r2SCAN+rVV10 predicts that titanium oxide (TiO$_2$) (No. 221) has a strongest Raman line above 50 cm⁻¹ of 520 cm⁻¹, a scattering efficiency of the strongest Raman line above 50 cm⁻¹ of 632.7 10⁻⁹ per cm and steradian, a scattering efficiency of all the Raman lines above 50 cm⁻¹, longitudinal ones aside of 2038.3 10⁻⁹ per cm and steradian, a share of the strongest Raman line in the spectrum's area of 31 % and a highest vibration at Γ, without the longitudinal shift of 927 cm⁻¹. When TiO2 (rutile, P42/mnm) is measured, the highest zone-centre phonon is 826 cm⁻¹ (Raman-active B2g mode). r²SCAN predicts that potassium hafnium nitride (KHf$_2$N$_3$) (No. 139) (remark: with a line 68% as strong at 173 cm⁻¹) has a strongest Raman line above 50 cm⁻¹ of 621 cm⁻¹.